Relaxed structures from a DFT study of a Si vacancy near the interface of SiO2 on Si(111)

They can include metastable forms and reference structures, such as a clean host or a free molecule. Learned potentials proposed many of the starting structures, and made any amorphous part.

A periodic cell (H12O170Si363, charge +2), relaxed in HSE06:
545
Lattice="11.5491 13.3358 0 -11.5491 13.3358 0 -0.2515 0.7446 30.4363" pbc="T T T"
Si -2.01 3.616 0.564
Si -2.01 16.953 0.557
Si -0.112 0.276 0.7
Si 1.953 3.451 0.747
Si 0.022 6.896 0.727
Si 3.749 6.929 0.733
Si -5.963 10.326 0.708
Si -1.972 10.257 0.68
Si 1.845 10.274 0.741
Si 5.595 10.329 0.699
Si -3.952 13.544 0.655
Si 7.601 13.539 0.659
Si -0.115 13.617 0.704
Si 0.018 20.232 0.744
Si 3.747 20.266 0.745
Si -1.972 23.589 0.69
Si 1.84 23.605 0.749
Si -7.777 13.726 0.791
Si 3.772 13.727 0.798
Si 1.952 16.788 0.759
Si -5.879 16.932 0.839
Si 5.669 16.932 0.838
Si -3.934 6.849 0.854
Si -3.938 20.186 0.853
Si -0.092 2.502 1.443
Si -3.969 9.164 1.353
Si 7.582 9.163 1.364
Si -9.704 12.517 1.447
Si 1.844 12.52 1.447
Si -3.904 15.8 1.407
Si 7.644 15.798 1.405
Si 1.891 5.718 1.48
Si -1.941 5.8 1.486
Si -0.066 9.133 1.492
Si 3.748 9.146 1.531
Si -5.884 12.52 1.509
Si -2.017 12.475 1.476
Si 5.667 12.521 1.51
Si 9.536 12.471 1.478
Si -0.095 15.842 1.452
Si -1.946 19.134 1.489
Si 1.888 19.055 1.496
Si -0.067 22.466 1.511
Si -7.814 9.143 1.551
Si -5.893 19.152 1.586
Si 5.657 19.152 1.585
Si -7.734 15.835 1.762
Si 3.817 15.836 1.768
Si -0.085 2.49 3.818
Si -1.971 5.798 3.839
Si 1.862 5.773 3.844
Si -0.086 9.137 3.84
Si -3.946 9.154 3.753
Si 7.608 9.152 3.767
Si -9.711 12.494 3.818
Si -2.014 12.483 3.834
Si 1.838 12.496 3.817
Si 9.538 12.478 3.832
Si -3.912 15.804 3.796
Si -0.088 15.829 3.832
Si 7.639 15.804 3.792
Si -1.975 19.131 3.847
Si -7.803 9.136 3.9
Si 3.768 9.144 3.877
Si -5.872 12.49 3.861
Si 5.682 12.494 3.862
Si 1.859 19.106 3.862
Si -5.873 19.154 3.918
Si 5.675 19.154 3.916
Si -0.086 22.469 3.861
Si -7.769 15.819 4.049
Si 3.783 15.82 4.055
Si -3.915 4.695 4.598
Si -0.066 4.692 4.644
Si -2.027 8.037 4.592
Si 1.838 8.012 4.608
Si -5.848 8.054 4.637
Si 5.71 8.05 4.649
Si -7.8 11.376 4.638
Si -3.938 11.359 4.598
Si -0.083 11.371 4.603
Si 3.753 11.379 4.633
Si 7.614 11.36 4.604
Si -2.002 14.708 4.626
Si 9.55 14.702 4.612
Si -3.917 18.029 4.606
Si -2.024 21.366 4.611
Si -0.082 24.705 4.611
Si 3.768 4.718 4.723
Si -9.733 14.695 4.662
Si -5.817 14.695 4.673
Si 1.817 14.696 4.664
Si 5.738 14.698 4.675
Si -0.071 18.031 4.664
Si 3.77 18.054 4.731
Si 1.817 21.333 4.66
Si -3.918 4.705 6.957
Si -0.074 4.7 6.991
Si 3.765 4.711 7.047
Si -5.851 8.05 6.99
Si -2.02 8.036 6.964
Si 1.836 8.027 6.958
Si 5.706 8.044 7.011
Si -7.794 11.368 6.996
Si -3.93 11.354 6.958
Si -0.09 11.369 6.96
Si 3.757 11.375 6.991
Si 7.62 11.361 6.965
Si -9.728 14.692 7.016
Si -5.837 14.688 7.014
Si -2.009 14.707 6.994
Si 1.824 14.691 7.018
Si 5.72 14.695 7.017
Si 9.545 14.704 6.972
Si -3.925 18.036 6.97
Si -0.079 18.034 7.019
Si 1.804 21.336 7.032
Si -2.02 21.364 6.991
Si -0.087 24.706 6.968
Si 3.772 18.047 7.055
Si 1.826 10.249 7.743
Si -0.102 0.244 7.788
Si -2.004 3.593 7.75
Si 1.837 3.586 7.785
Si -3.936 6.923 7.773
Si -0.086 6.93 7.754
Si 3.764 6.942 7.766
Si -5.856 10.269 7.77
Si -2.005 10.256 7.76
Si 5.694 10.272 7.768
Si -7.785 13.591 7.785
Si -3.919 13.566 7.764
Si -0.101 13.578 7.784
Si 3.774 13.597 7.784
Si 7.637 13.575 7.771
Si -5.841 16.922 7.756
Si -2.011 16.943 7.779
Si 1.843 16.919 7.79
Si 5.72 16.929 7.761
Si -3.92 20.245 7.801
Si 3.768 20.276 7.781
Si -2.005 23.594 7.762
Si 1.822 23.577 7.754
Si -0.14 20.23 7.863
Si -2.002 3.601 10.098
Si 1.841 3.592 10.128
Si -3.938 6.93 10.139
Si -0.08 6.934 10.112
Si 3.74 6.941 10.103
Si 1.815 10.244 10.095
Si -5.852 10.262 10.125
Si -2.001 10.259 10.125
Si 5.686 10.274 10.12
Si -3.932 13.544 10.107
Si -7.785 13.59 10.15
Si -0.107 13.567 10.137
Si 3.771 13.597 10.149
Si 7.625 13.58 10.119
Si 11.445 13.582 10.143
Si -5.834 16.922 10.095
Si -2.029 16.915 10.148
Si 1.85 16.919 10.133
Si 5.73 16.932 10.103
Si 3.766 20.272 10.119
Si -2.005 23.608 10.126
Si 1.82 23.567 10.102
Si -3.958 20.247 10.19
Si -0.18 20.201 10.286
Si -0.094 2.483 10.885
Si -1.997 5.824 10.888
Si 1.842 5.815 10.905
Si -0.095 9.138 10.942
Si -7.789 9.157 10.879
Si -3.922 9.161 10.916
Si 3.752 9.161 10.868
Si -9.726 12.449 10.886
Si -5.855 12.474 10.929
Si 1.834 12.458 10.88
Si 5.705 12.486 10.93
Si -7.761 15.843 10.879
Si -3.927 15.761 10.862
Si -0.089 15.808 10.867
Si 3.806 15.847 10.884
Si 7.645 15.802 10.885
Si -5.91 19.142 10.881
Si 1.845 19.145 10.896
Si 5.677 19.139 10.913
Si -3.926 22.503 10.892
Si -0.109 22.467 10.935
Si -2.029 12.468 10.957
Si 9.522 12.481 10.958
Si -2.153 19.055 11.168
Si -0.073 2.496 13.224
Si -1.958 5.839 13.233
Si -7.761 9.188 13.214
Si 3.745 9.168 13.203
Si -9.707 12.445 13.228
Si 1.822 12.437 13.221
Si -0.087 15.778 13.2
Si 7.669 15.802 13.23
Si -7.721 15.887 13.221
Si -3.841 15.863 13.192
Si 3.83 15.879 13.227
Si -5.814 19.151 13.22
Si 1.922 19.208 13.234
Si -3.959 22.531 13.241
Si 1.898 5.83 13.261
Si -0.102 9.135 13.317
Si -3.902 9.175 13.274
Si -5.819 12.52 13.288
Si -2.047 12.487 13.327
Si 5.695 12.492 13.293
Si 9.504 12.501 13.328
Si 5.691 19.147 13.268
Si -0.056 22.474 13.292
Si -3.676 18.185 13.66
Si -9.656 14.715 13.838
Si 1.917 14.7 13.843
Si -3.88 4.695 13.943
Si 5.673 8.052 13.934
Si -0.033 4.708 14.031
Si -5.845 8.057 13.952
Si -7.759 11.393 14.034
Si 3.765 11.366 14.027
Si 5.733 14.742 14.032
Si -5.796 14.79 13.999
Si -2.034 8.018 14.137
Si 1.866 8.042 14.052
Si -0.123 11.373 14.069
Si -1.985 14.726 14.117
Si 9.584 14.738 14.119
Si 0.212 17.905 14.089
Si 1.904 21.404 14.072
Si -0.128 24.729 14.09
Si -3.956 11.363 14.187
Si 7.599 11.389 14.203
Si 3.78 18.047 14.21
Si -7.741 18.072 14.167
Si -2.041 21.639 14.223
Si -3.754 18.089 16.047
Si -9.599 14.704 16.116
Si 1.938 14.681 16.119
Si 5.693 8.074 16.242
Si -5.837 8.062 16.264
Si -5.79 14.786 16.33
Si 7.707 18.008 16.252
Si 0.004 4.728 16.376
Si 1.886 8.05 16.403
Si -7.78 11.387 16.379
Si -0.175 11.371 16.424
Si 3.734 11.357 16.368
Si 5.721 14.76 16.372
Si 0.006 18.089 16.373
Si 1.916 21.414 16.414
Si -0.155 24.725 16.438
Si -2.061 7.955 16.53
Si -1.932 14.763 16.504
Si 9.618 14.763 16.507
Si -2.044 21.293 16.538
Si -3.988 11.349 16.604
Si 7.542 11.354 16.61
Si -7.745 18.098 16.601
Si 3.787 18.095 16.64
Si -7.714 13.636 17.019
Si 3.81 13.591 17.034
Si -5.674 17.039 17.033
Si 1.766 10.286 17.097
Si 0.077 13.629 17.061
Si -11.459 13.656 17.063
Si -4.09 20.158 17.095
Si 1.799 23.655 17.106
Si 1.846 3.465 17.153
Si -1.912 3.696 17.243
Si -4.087 6.802 17.164
Si -0.027 6.94 17.18
Si -3.924 13.66 17.173
Si 7.625 13.669 17.181
Si 1.854 16.775 17.157
Si -1.924 17.044 17.187
Si 5.82 16.989 17.166
Si 0.008 20.303 17.169
Si 3.866 7.075 17.3
Si -5.972 10.176 17.28
Si -2.055 10.173 17.313
Si 5.555 10.177 17.271
Si 3.881 20.415 17.316
Si -2.051 23.555 17.314
H 3.742 13.632 18.511
H -7.752 13.692 18.498
O -10.982 13.814 18.635
O 0.562 13.801 18.63
O -5.268 17.277 18.62
O -4.587 19.836 18.645
O 1.564 3.002 18.725
O -4.638 6.477 18.704
O 1.647 10.319 18.724
O 1.522 16.337 18.72
O 1.675 23.678 18.731
O -4.118 13.874 18.791
O 7.44 13.877 18.8
O 6.143 17.229 18.768
O -1.816 17.313 18.813
O -1.806 3.926 18.875
O 4.163 7.461 18.896
O -6.282 9.863 18.886
O 5.251 9.867 18.875
O 4.152 20.802 18.912
O -2.013 23.274 18.941
O -2.004 9.956 18.953
Si 0.184 6.835 19.512
Si 1.205 14.971 19.549
Si 0.214 20.187 19.508
Si -10.326 14.98 19.552
Si -4.933 18.541 19.592
Si 6.568 18.525 19.66
H 1.231 5.855 19.875
Si -6.983 8.747 19.863
Si 4.551 8.746 19.85
H 1.268 19.21 19.856
O -1.276 6.283 20.042
O -1.242 19.631 20.03
O 0.616 8.299 20.11
O -3.566 11.682 20.076
O 8.014 11.692 20.071
O 0.638 21.654 20.094
Si -2.013 4.837 20.215
Si 1.621 9.579 20.152
Si -3.518 13.288 20.159
Si 8.044 13.298 20.168
Si -1.992 18.188 20.182
Si 1.647 22.933 20.157
O -2.007 13.8 20.337
O -8.989 14.429 20.264
O 2.551 14.443 20.258
Si -2.641 10.393 20.375
O 9.548 13.828 20.353
O -3.58 18.297 20.428
Si -2.634 23.725 20.374
O -3.606 4.927 20.455
O 3.151 9.208 20.506
O 3.171 22.557 20.52
O -6.188 18.694 20.612
O 0.148 1.917 20.715
O 0.126 15.245 20.706
O 5.32 18.722 20.679
O -5.993 8.5 21.135
O 5.546 8.512 21.121
O -3.549 9.255 21.059
O -3.555 22.598 21.056
O 1.126 10.667 21.222
O 1.145 24.011 21.231
O -1.484 10.74 21.419
O -4.348 13.802 21.405
O 7.199 13.793 21.411
Si -0.911 14.238 21.433
Si 10.657 14.249 21.442
O -1.461 24.054 21.404
O -1.406 4.167 21.528
O 4.77 14.715 21.543
O -1.388 17.491 21.482
O -6.775 14.714 21.552
Si -8.37 14.79 21.706
Si 3.175 14.8 21.701
O -0.15 12.914 21.939
O -0.15 26.246 21.937
Si -0.11 11.303 22.023
Si -0.102 24.637 22.025
Si -4.817 9.162 22.062
Si 6.719 9.173 22.054
O -8.823 16.285 22.137
O 2.726 16.297 22.129
Si -6.336 18.836 22.231
Si 5.193 18.852 22.293
Si -5.513 14.203 22.406
Si 6.032 14.213 22.402
O 1.4 6.785 22.573
O -5.232 10.619 22.622
O 6.314 10.633 22.612
O -1.536 15.133 22.632
O -4.907 19.443 22.649
O 1.388 20.169 22.593
O -4.909 6.098 22.686
O 3.951 6.417 22.706
O 10.048 15.133 22.657
O -8.901 13.767 22.847
O 2.643 13.777 22.842
Si -1.11 16.694 22.849
O 3.94 19.782 22.762
Si -1.1 3.363 22.881
H 0.62 7.185 22.958
O -6.392 17.427 23.016
H 0.614 20.576 22.982
O 5.121 17.445 23.079
O 0.442 3.47 23.245
O 0.429 16.767 23.226
O -5.963 12.966 23.304
O 5.586 12.982 23.313
O -4.943 15.328 23.394
O 6.601 15.35 23.376
O -4.443 21.74 23.441
Si 2.003 3.388 23.526
O -4.421 8.399 23.451
O 0.013 10.842 23.547
Si 1.991 16.724 23.516
O 0.011 24.17 23.549
Si 2.576 6.327 23.591
Si 2.551 19.682 23.614
Si -5.508 11.557 23.904
Si 6.043 11.567 23.9
Si -4.515 6.891 24.021
Si -4.526 20.225 23.997
O -1.848 4.022 24.131
O 2.496 4.798 24.071
Si -5.55 16.615 24.128
O -1.855 17.381 24.087
O 2.444 18.145 24.062
Si 5.994 16.613 24.151
Si -9.282 14.032 24.408
Si 2.268 14.04 24.406
O -3.121 6.324 24.643
O 2.345 15.63 24.648
O -3.13 19.666 24.621
O -10.799 13.586 24.672
O 0.752 13.598 24.678
O -9.211 15.621 24.655
O -6.735 11.042 24.81
O 4.818 11.049 24.806
O -4.32 17.397 24.787
O 7.228 17.395 24.804
O -4.223 11.74 24.881
O 7.333 11.746 24.873
H -1.689 13.101 24.893
H 9.855 13.102 24.891
O 2.379 7.147 24.985
Si 0.72 10.578 24.964
O 2.299 10.878 24.952
O -5.749 19.952 25.044
O 2.364 20.479 25.018
Si 0.715 23.912 24.97
O 2.294 24.21 24.959
Si -2.902 4.759 25.075
Si -2.902 18.103 25.052
O 5.804 19.967 25.063
O 0.586 9.014 25.286
O 3.307 13.246 25.349
O -6.539 16.224 25.341
O 0.577 22.351 25.301
O -8.243 13.24 25.355
O 5.027 16.188 25.37
Si -8.007 11.657 25.591
Si 3.544 11.662 25.587
Si -0.435 13.059 25.641
Si -0.44 26.396 25.638
O 0.008 11.542 26.044
O -0.001 24.879 26.045
Si 1.476 7.926 26.078
Si 1.464 21.268 26.103
Si -4.014 11.972 26.473
Si 7.534 11.976 26.467
O -2.457 4.638 26.623
O -2.448 17.978 26.598
Si -5.815 19.606 26.632
Si 5.731 19.609 26.647
O -2.614 11.291 26.915
O 8.934 11.303 26.923
O -4.02 13.539 26.853
O 7.511 13.542 26.851
Si -6.465 16.596 26.912
Si 5.088 16.591 26.934
O 0.348 7.128 26.952
O -0.575 13.957 26.963
O 10.973 13.965 26.955
O -5.75 18.046 27.028
O 5.791 18.047 27.032
O 0.339 20.466 26.972
O -4.512 7.026 27.177
O 2.472 8.576 27.178
O -7.792 11.446 27.183
O 3.759 11.45 27.179
O -4.513 20.368 27.164
O 2.464 21.918 27.198
O 4.366 6.799 27.268
O -5.19 11.268 27.295
O 6.358 11.259 27.276
O 4.362 20.136 27.284
O -7.912 16.656 27.599
O 3.635 16.655 27.61
O -5.637 15.459 27.688
O 5.92 15.471 27.731
O -0.614 3.146 27.815
O -0.916 9.367 27.798
O 8.488 15.74 27.823
O -3.075 15.757 27.81
O -0.619 16.481 27.8
O -0.924 22.706 27.806
Si -2.127 3.701 27.902
O -9.977 15.112 27.937
O 1.568 15.115 27.943
Si -2.128 17.045 27.887
Si 3.759 8.079 28.019
O -6.665 9.228 28.027
O 4.882 9.229 28.026
Si -6.543 10.833 28.015
Si 5.009 10.833 28.008
Si -4.253 14.693 27.956
Si 7.3 14.687 27.968
Si 3.756 21.419 28.031
Si -0.024 1.656 28.052
O -2.075 7.045 28.087
Si -0.637 7.78 28.068
Si -2.235 10.264 28.1
Si -0.029 14.995 28.053
O -2.085 20.384 28.097
Si -0.648 21.12 28.085
Si -2.242 23.604 28.105
Si -3.569 7.62 28.304
O -3.473 9.23 28.268
Si -3.581 20.962 28.3
O -3.482 22.571 28.262
Si -8.853 15.973 28.706
Si 2.691 15.975 28.715
O -2.325 4.423 29.343
O -2.32 17.762 29.334
O -0.452 1.073 29.496
O 0.007 7.606 29.534
O 3.384 7.686 29.529
O -2.073 11.091 29.475
O -6.51 11.331 29.542
O 5.061 11.338 29.531
O -4.256 14.095 29.455
O 7.305 14.073 29.46
O -0.46 14.426 29.501
O -0.005 20.948 29.55
O 3.381 21.031 29.542
O -2.077 24.42 29.485
O 1.997 3.815 29.595
O -8.034 14.916 29.633
O 3.51 14.917 29.64
O 1.991 17.151 29.604
O -4.251 7.212 29.693
H 1.616 10.977 29.687
O -4.265 20.556 29.689
H 1.604 24.299 29.695
H -6.287 17.691 29.795
H 5.255 17.69 29.796
